A Ga atom (bonded to 4 O at 1.82 to 1.88 Å) in amorphous Ga2O3 (defect-free, quenched sample 7) was studied in DFT (r2SCAN) (remark: such values missed their lab check; a learned potential made the glass), where its quadrupole coupling C_Q of ⁷¹Ga equals 30.4 MHz and its field-gradient asymmetry η equals 0.38.

Within HSE06 on r2SCAN geometries, a Ga atom (with a share of the trapped electrons; neighbours O at 1.86, 1.90 and 1.95 Å; nearest metal Zn at 2.40 Å; 4.0 Å from the defect) at interstitial H (charge -1; as a hydroxyl; nearest metals Zn at 2.4 Å, Ga at 2.4 Å, Zn at 2.4 Å, Zn at 2.6 Å and Ga at 3.2 Å) in a-GaZnO (Ga:Zn = 1:1) (remark: such values missed their lab check; a learned potential made the glass; metals trap two of the electrons; includes a lasting rearrangement of the glass) is found to have a quadrupole coupling C_Q of ⁷¹Ga of -25.1 MHz and a field-gradient asymmetry η of 0.62.

A Ga atom (bonded to 5 O; 2.39 Å from the defect) at interstitial H (charge -1; as a hydroxyl; nearest metals Ga at 2.4 Å, Ga at 2.4 Å, Ga at 2.7 Å, Zn at 2.8 Å and Ga at 3.1 Å) in a-GaZnO (Ga:Zn = 2:1) was studied in HSE06 on r2SCAN geometries (remark: such values missed their lab check; a learned potential made the glass; metals trap two of the electrons; includes a lasting rearrangement of the glass), where its quadrupole coupling C_Q of ⁷¹Ga equals -20.4 MHz.

Within DFT (r2SCAN), a Ga atom (bonded to 4 O; 3.21 Å from the defect) at an O vacancy holding one H (charge +1; as H on metal; the missing O was bonded to 2 In and 2 Zn; nearest metals Zn at 1.9 Å, In at 2.0 Å, Zn at 2.3 Å, In at 2.4 Å and Ga at 3.4 Å) in a-InGaZnO4 model prepared by cooling at 3 K/ps (remark: such values missed their lab check; a learned potential made the glass) is found to have a quadrupole coupling C_Q of ⁷¹Ga of -13.1 MHz and a field-gradient asymmetry η of 0.80.

Within HSE06 on r2SCAN geometries, a Ga atom (bonded to 6 O at 1.95 to 2.15 Å) in a-InGaO (In:Ga = 1:5) (defect-free, quenched sample 8) (remark: such values missed their lab check; a learned potential made the glass) is found to have a quadrupole coupling C_Q of ⁷¹Ga of -7.9 MHz.

Within LAK on r2SCAN geometries, a Ga atom (bonded to 4 O; 2.83 Å from the defect) at interstitial H (charge +1; as a hydroxyl; nearest metals Ga at 2.5 Å, In at 2.6 Å, Ga at 2.7 Å, Ga at 2.8 Å and In at 3.2 Å) in a-InGaO (In:Ga = 1:2) (remark: such values missed their lab check; a learned potential made the glass) is found to have a quadrupole coupling C_Q of ⁷¹Ga of -17.8 MHz.

Within LAK on r2SCAN geometries, a Ga atom (bonded to 4 O; 2.33 Å from the defect) at an O vacancy holding one H (charge +1; as H on metal; the missing O was bonded to 2 Ga and 1 Zn; nearest metals Ga at 1.7 Å, Zn at 2.0 Å, Ga at 2.5 Å, Ga at 2.8 Å and Ga at 3.2 Å) in a-GaZnO (Ga:Zn = 5:1) (remark: such values missed their lab check; a learned potential made the glass) is found to have a quadrupole coupling C_Q of ⁷¹Ga of 26.3 MHz.

Within HSE06 on r2SCAN geometries, a Ga atom (bonded to 5 O at 1.89 to 2.19 Å) in a-InGaO (In:Ga = 1:1) (defect-free, quenched sample 8) (remark: such values missed their lab check; a learned potential made the glass) is found to have a quadrupole coupling C_Q of ⁷¹Ga of -20.8 MHz.

A Ga atom (bonded to 5 O; to 4 O without the defect; 2.77 Å from the defect) at an O vacancy holding two H (charge +2; as one H on metal and a hydroxyl; the missing O was bonded to 1 In and 2 Ga; nearest metals Ga at 1.9 Å, In at 1.9 Å, Ga at 3.1 Å, Ga at 3.2 Å and Ga at 3.6 Å) in amorphous In-Ga-Zn-O (In:Ga:Zn = 2:3:1) was studied in DFT (r2SCAN) (remark: such values missed their lab check; a learned potential made the glass; includes a lasting rearrangement of the glass), where its quadrupole coupling C_Q of ⁷¹Ga equals -8.2 MHz and its field-gradient asymmetry η equals 0.54.